Crystal, Space group, Functional, Remark, Mixing enthalpy with respect to I-4 CdBiGaS4 and I-4 CdSbGaS4 [meV per atom]
Cd2BiSbGa2S8, "C2, no. 5", SevenNet-0 (machine-learned potential), doubtful: the cell and its end members may not have kept one structure, -0.850